At the r2SCAN meta-GGA level, Al<sub>3</sub>C<sub>3</sub>Hf<sub>2</sub>Mn<sub>4</sub> (Cmcm) shows a net magnetization of 0.00 μ_B/atom. According to r2SCAN meta-GGA, WMn4SiB2 (I4/mcm) (remark: the magnetic order is undecided) has a net magnetization of 0.00 μ_B/atom. At the r2SCAN meta-GGA level, LaNb<sub>3</sub>O<sub>12</sub>Sr<sub>3</sub>Zr (C2/c) shows a net magnetization of 0.01 μ_B/atom. At the r2SCAN+rVV10 level, GeSb<sub>2</sub>Zn (Pna2<sub>1</sub>) shows a net magnetization of 0.00 μ_B/atom. At the r2SCAN meta-GGA level, MgRu2O5 (C2/c) shows a net magnetization of 0.00 μ_B/atom. At the BEEF-vdW level, TiMo2N4 (Pnnm) shows a net magnetization of 0.00 μ_B/atom. At the r2SCAN meta-GGA level, Cu<sub>2</sub>O<sub>5</sub>V (Pnma) shows a net magnetization of 0.12 μ_B/atom. At the r2SCAN+rVV10 level, Nb<sub>2</sub>Te<sub>5</sub> (Pnma) shows a net magnetization of 0.00 μ_B/atom. According to r2SCAN meta-GGA, PtSn<sub>3</sub>Ta<sub>2</sub> (I4/mmm) has a net magnetization of 0.00 μ_B/atom. At the r2SCAN meta-GGA level, O<sub>4</sub>RhTa (I4<sub>1</sub>md) shows a net magnetization of 0.00 μ_B/atom. According to r2SCAN meta-GGA, Ge<sub>2</sub>O<sub>4</sub>Sr (P-1) has a net magnetization of 0.00 μ_B/atom. According to r2SCAN meta-GGA, Ce<sub>2</sub>Os<sub>3</sub>Re (P6<sub>3</sub>/mmc) has a net magnetization of 0.00 μ_B/atom.